Simulation summary

We ran PBEsol+U on CuSbTeO6 (P-31c, #163) (remark: without LO-TO splitting) and found that its ω_max(Γ) is 652 cm^-1.
We ran r2SCAN+U on Sr3MgCoO6 (C2/c, #15) and found that its mean on-site interatomic force constant (IFC) for Sr is 137 N/m, its mean on-site interatomic force constant (IFC) for Mg is 150 N/m, its mean on-site interatomic force constant (IFC) for Co is 493 N/m and its mean on-site interatomic force constant (IFC) for O is 161 N/m.
We ran r2SCAN on MnNiP (P-62m, #189) and found that its single-axis rms displacement u_rms (Mn, 0 K) is 0.043 Å, its single-axis rms displacement u_rms (Ni, 0 K) is 0.041 Å and its single-axis rms displacement u_rms (P, 0 K) is 0.045 Å.
We ran r2SCAN on Ba3(PO4)2 (R-3m) and found that its optical permittivity ε_opt is 3.11, its ε_ionic is 10.6, its refractive index n is 1.76, its linear birefringence is 0.006, its below-gap reflectance is 0.076 and its electronic polarizability is 18.9 Å³ per formula unit. When it is measured, the refractive index is 1.645 (at 589 nm, greatest principal value).
When Ca2TiVO6 (P2_1/c, #14) is calculated with HSE06, the optical permittivity ε_opt is 5.43, the refractive index n is 2.33, the linear birefringence is 0.051, the below-gap reflectance is 0.160 and the electronic polarizability is 15.6 Å³ per formula unit.
We ran r2SCAN+rVV10 on LaYSe3 (Pnma) and found that its mean on-site interatomic force constant (IFC) for La is 116 N/m, its mean on-site interatomic force constant (IFC) for Y is 106 N/m and its mean on-site interatomic force constant (IFC) for Se is 94 N/m.
When Rb2NaAl6F21 (C2) is calculated with r2SCAN, the theoretical smallest valence-to-conduction band separation at the same k-point is 8.22 eV.
We ran r2SCAN on Mg2Rh4GaSn (P4/mmm) and found that its plasma frequency is 4.5 eV, its rms Fermi velocity √⟨v_F²⟩ is 0.70 ×10⁶ m/s, its ħω_ln is 18 meV, its Allen–Dynes root-mean-square phonon frequency ω_2 is 22 meV, its EPC constant λ × second moment of the phonon energy ⟨ω²⟩ is 33 meV² and its phonon energy ħω where cumulative λ(ω) reaches λ/2 is 19 meV.
When CrVAsO6 (P42nm) (at 600 K) is calculated with r2SCAN+U, the intragrain lattice thermal conductivity along a for a grain size of 100 nm is 7.5 W/(m·K), the intragranular κ_lat along the b axis (grain size 100 nm) is 7.5 W/(m·K) and the c-axis κ_ph within one 100 nm crystallite is 8.4 W/(m·K).
We ran r2SCAN+U on SrFeTeO6 (C2) (at 600 K) and found that its percentage ratio of third-order to harmonic forces under classical thermal sampling is 21, its percentage share of four-phonon interactions in the scattering of heat-conducting phonons is 9 and its percentage contribution of tunneling to thermal conductivity is 11.
We ran r2SCAN on 10H-zinc(II) sulfide and found that its maximum thickness-shear-mode (TSM) coupling coefficient k² is 0.4 %, its maximum effective transverse piezoelectric coefficient e_31,f is 0.14 C m⁻² and its (e_31,f²/ε)_max is 0.3 GPa.
When p-type conduction in YWB4 (Pbam, #55) is calculated with r2SCAN + SOC (remark: The undoped crystal's own electrons and holes change the coefficient by 10 μV/K or more up to 10¹⁸ per cm³ at 300 K, up to 10¹⁹ at 600 K and up to 10²⁰ at 900 K, and the second set's often at heavier doping and lower temperature too. Those values, of which some even have their sign reversed, hang on the gap, and on giving electrons and holes the same relaxation time. r2SCAN usually makes a gap too narrow. HSE06 gives these bands a gap of 0.44 eV), the (S²σ/τ)_max at T = 300 K is 13 ×10¹⁰ W/(m K² s), the (S²σ/τ)_max at T = 600 K is 28 ×10¹⁰ W/(m K² s) and the (S²σ/τ)_max at T = 900 K is 43 ×10¹⁰ W/(m K² s).
We ran HSE06 on CaCl2·2H2O (Pbcn, #60) and found that its optical permittivity ε_opt is 2.42, its refractive index n is 1.56, its linear birefringence is 0.008, its below-gap reflectance is 0.047 and its electronic polarizability is 9.72 Å³ per formula unit.
When p-type conduction in phase III potassium nitrate is calculated with HSE06 + SOC, the S at carrier concentration 1e+18 cm⁻³ and T = 300 K is 685 μV K⁻¹, the S at carrier concentration 1e+19 cm⁻³ and T = 300 K is 487 μV K⁻¹, the S at carrier concentration 1e+20 cm⁻³ and T = 300 K is 292 μV K⁻¹ and the S at carrier concentration 1e+21 cm⁻³ and T = 300 K is 123 μV K⁻¹.
We ran HSE06 + SOC on p-type conduction in Pb2B2O5 (P1, #1) and found that its S at carrier concentration 1e+18 cm⁻³ and T = 900 K is 747 μV K⁻¹, its S at carrier concentration 1e+19 cm⁻³ and T = 900 K is 548 μV K⁻¹, its S at carrier concentration 1e+20 cm⁻³ and T = 900 K is 350 μV K⁻¹ and its S at carrier concentration 1e+21 cm⁻³ and T = 900 K is 149 μV K⁻¹.
We ran r2SCAN + SOC on p-type conduction in Mg3HgTe4 (P-43m, #215) and found that its S at carrier concentration 1e+18 cm⁻³ and T = 600 K is 623 μV K⁻¹, its S at carrier concentration 1e+19 cm⁻³ and T = 600 K is 425 μV K⁻¹, its S at carrier concentration 1e+20 cm⁻³ and T = 600 K is 234 μV K⁻¹ and its S at carrier concentration 1e+21 cm⁻³ and T = 600 K is 91 μV K⁻¹.